Calculated properties

hexagonal MoC in P-6m2, no. 187, interstitial Pd atom (Pd(i))
functional: optB86b-vdW on r²SCAN geometries
remark: not checked against measurements; it pushes an atom of C off its site
solution energy (against bulk Pd): 9.33 eV

borosilicate glass with an atomic ratio B:Si = 4:15 (modeled as Si30B8O72), one NH3 molecule, at the minimum-energy site of one simulation cell, centre 2.09 Å from the closest atom of the guest-free glass, closest contact N···B = 1.65 Å
functional: r²SCAN on r²SCAN+rVV10 geometries
remark: not checked against measurements; the glass is a bond-switching model
solution energy (from the free gas, negative if bound): -0.85 eV